## gaseous GeBr4⁺, doublet, cation of: germanium tetrabromide
ωB97X-D3(BJ) results
shortest Ge-Br distance (center to ligand): 2.209 Å
longest Ge-Br distance (center to ligand): 2.333 Å
smallest Br-Ge-Br angle: 77 degrees
largest Br-Ge-Br angle: 119 degrees